DFT results

Crystal  Case  Theory  Voronoi spin population of the atom [electrons]
4H-SiC  silicon vacancy paired with a substitutional fluorine impurity at the carbon site, 4H polytype, charge +1, spin 1, on the hexagonal site of Si and the quasi-cubic site of C, about Cs symmetry, nucleus: C with 3 Si at 1.83 Å, with the most spin, mean of 3 alike  r2SCAN on HSE06 geometries  0.531